Calculated properties

## gas-phase dissociative ionization e⁻ + InMe(SMe) → In(SMe) + CH3⁺ + 2 e⁻
ωB97M-V//ωB97X-D3(BJ) results
remark: not checked against measurements
thermochemical threshold at 0 K: 10.64 eV

## ion-pair production in the gas phase (e + HfOI → HfO⁺ + I⁻ + e)
B2GP-PLYP-D3(BJ)//ωB97X-D3(BJ) results
remark: not checked against measurements
thermochemical threshold at 0 K: 7.77 eV

## the gas-phase dissociative electron attachment e⁻ + FeCpH → FeH⁻ + Cp
ωB97M-V//ωB97X-D3(BJ) results
remark: not checked against measurements
thermochemical threshold at 0 K: 2.86 eV

## pyridine-loss channel leading to GeF4⁻ in gas-phase DEA to GeF4·py, py: pyridine
r2SCAN-D4//ωB97X-D3(BJ) results
remark: not checked against measurements
thermochemical threshold at 0 K: -0.68 eV

## the gas-phase dissociative ionization e⁻ + 1-C4H8 → CH3CHCHCH2⁺ + H + 2 e⁻, parent molecule: 1-butene
r2SCAN-D4//ωB97X-D3(BJ) results
thermochemical threshold at 0 K: 10.76 eV

## electron-impact dissociative attachment of XeF3 gas forming XeF2 and F⁻
r2SCAN-D4//ωB97X-D3(BJ) results
remark: not checked against measurements
thermochemical threshold at 0 K: -2.78 eV

## the gas-phase dissociative ionization e⁻ + HCOOMe → O2CH⁺ (rearranged) + CH3 + 2 e⁻, parent molecule: methyl formate
B2GP-PLYP-D3(BJ)//ωB97X-D3(BJ) results
remark: this method's mean absolute error is over its lab check's limit
thermochemical threshold at 0 K: 11.23 eV

## gas-phase electron–HfH2F2 collision process yielding the HfH2F⁺ fragment ion, a neutral F atom and 2 free electrons
CCSD(T)//ωB97X-D3(BJ) results
remark: not checked against measurements
thermochemical threshold at 0 K: 14.72 eV

## dissociative electron attachment to gas-phase CFCl3 yielding CFCl2⁻ + Cl
B2GP-PLYP-D3(BJ)//ωB97X-D3(BJ) results
remark: not checked against measurements
thermochemical threshold at 0 K: 1.12 eV

## gas-phase dissociative ionization e⁻ + In(tBu)3 → In(tBu)2⁺ + tBu + 2 e⁻
r2SCAN-D4//ωB97X-D3(BJ) results
remark: not checked against measurements
thermochemical threshold at 0 K: 7.22 eV

## ion-pair production in the gas phase (e + CrO2Br → CrO2⁺ + Br⁻ + e)
PBE0-D3(BJ)//ωB97X-D3(BJ) results
remark: not checked against measurements
thermochemical threshold at 0 K: 9.57 eV

## gas-phase ion-pair formation e⁻ + InMeF(dmp) → InMe(dmp)⁺ + F⁻ + e⁻, dmp: 3-dimethylaminopropyl
r2SCAN-D4//ωB97X-D3(BJ) results
remark: not checked against measurements
thermochemical threshold at 0 K: 7.09 eV

## gas-phase ion-pair formation e⁻ + SiMe(NEt2) → SiMe⁻ + NEt2⁺ (rearranged) + e⁻
CCSD(T)//ωB97X-D3(BJ) results
remark: not checked against measurements
thermochemical threshold at 0 K: 8.32 eV

## gas-phase ion-pair formation e⁻ + Si(nPr)F2 → SiF2⁻ + nPr⁺ (rearranged) + e⁻
ωB97M-V//ωB97X-D3(BJ) results
remark: not checked against measurements
thermochemical threshold at 0 K: 8.35 eV

## the gas-phase dissociative ionization e⁻ + Si(NHMe) → Si⁺ + NHMe + 2 e⁻
r2SCAN-D4//ωB97X-D3(BJ) results
remark: not checked against measurements
thermochemical threshold at 0 K: 12.34 eV

## gas-phase dissociative electron attachment e⁻ + Rh(hfac)(CO) → Rh(hfac)⁻ + CO, hfac: hexafluoroacetylacetonato
B2GP-PLYP-D3(BJ)//ωB97X-D3(BJ) results
remark: not checked against measurements
thermochemical threshold at 0 K: 0.83 eV

## the gas-phase dissociative electron attachment e⁻ + BH2(SiMe3) → BH2 + SiMe3⁻
CCSD(T)//ωB97X-D3(BJ) results
remark: not checked against measurements
thermochemical threshold at 0 K: 2.80 eV

## gas-phase dissociative electron attachment e⁻ + AlMe2(OtBu) → AlMe(OtBu)⁻ + CH3
r2SCAN-D4//ωB97X-D3(BJ) results
remark: not checked against measurements
thermochemical threshold at 0 K: 2.33 eV

## gas-phase dissociative electron attachment e⁻ + IrMe(CO)3 → Ir(CO)3⁻ + CH3
PBE0-D3(BJ)//ωB97X-D3(BJ) results
remark: not checked against measurements
thermochemical threshold at 0 K: 0.15 eV

## dissociative electron attachment to gas-phase SnH3Br yielding SnH2Br⁻ + H
ωB97M-V//ωB97X-D3(BJ) results
remark: not checked against measurements
thermochemical threshold at 0 K: 0.52 eV

## gas-phase dissociative ionization e⁻ + Hf(CH2Ph)Cl3 → HfCl3⁺ + CH2Ph + 2 e⁻
PBE0-D3(BJ)//ωB97X-D3(BJ) results
remark: not checked against measurements
thermochemical threshold at 0 K: 10.68 eV

## gas-phase EI fragmentation pathway CoS2 + e⁻ → CoS + S⁺ + 2e⁻
PBE0-D3(BJ)//ωB97X-D3(BJ) results
remark: not checked against measurements; a ground state's spin is unsure
thermochemical threshold at 0 K: 13.11 eV

## gas-phase dissociative ionization e⁻ + InMe(NEtMe) → In(NEtMe)⁺ + CH3 + 2 e⁻
B2GP-PLYP-D3(BJ)//ωB97X-D3(BJ) results
remark: not checked against measurements
thermochemical threshold at 0 K: 7.49 eV

## gas-phase dissociative ionization e⁻ + BMe2(OH) → BMe2⁺ + OH + 2 e⁻
ωB97M-V//ωB97X-D3(BJ) results
remark: not checked against measurements
thermochemical threshold at 0 K: 12.29 eV

## gas-phase dissociative electron attachment e⁻ + BMe2(OMe) → BMe2⁻ + OCH3
PBE0-D3(BJ)//ωB97X-D3(BJ) results
remark: not checked against measurements
thermochemical threshold at 0 K: 5.70 eV

## the gas-phase ion-pair formation e⁻ + HfFCl3 → HfCl3⁺ + F⁻ + e⁻
CCSD(T)//ωB97X-D3(BJ) results
remark: not checked against measurements
thermochemical threshold at 0 K: 11.32 eV

## the gas-phase ion-pair formation e⁻ + AlH(AsH3) → Al(AsH3)⁺ + H⁻ + e⁻
r2SCAN-D4//ωB97X-D3(BJ) results
remark: not checked against measurements; the neutral has a lower form
thermochemical threshold at 0 K: 7.82 eV

## gas-phase dissociative electron attachment e⁻ + Si(NHtBu)2 → Si(NHtBu) + NHtBu⁻
ωB97M-V//ωB97X-D3(BJ) results
remark: not checked against measurements
thermochemical threshold at 0 K: 3.30 eV

## the gas-phase dissociative electron attachment e⁻ + IrCl(CO)3 → IrCl(CO)2⁻ + CO
B2GP-PLYP-D3(BJ)//ωB97X-D3(BJ) results
remark: not checked against measurements
thermochemical threshold at 0 K: -0.65 eV

## electron-impact ion-pair formation from gas-phase NbF5(NH3) producing NbF5⁻ and NH3⁺
PBE0-D3(BJ)//ωB97X-D3(BJ) results
remark: not checked against measurements
thermochemical threshold at 0 K: 9.36 eV

## electron-impact dissociative attachment of CClBr3 gas forming CClBr2 and Br⁻
ωB97M-V//ωB97X-D3(BJ) results
remark: not checked against measurements
thermochemical threshold at 0 K: -1.02 eV

## ion-pair production in the gas phase (e + SnF2I → SnF2⁺ + I⁻ + e)
B2GP-PLYP-D3(BJ)//ωB97X-D3(BJ) results
remark: not checked against measurements
thermochemical threshold at 0 K: 8.74 eV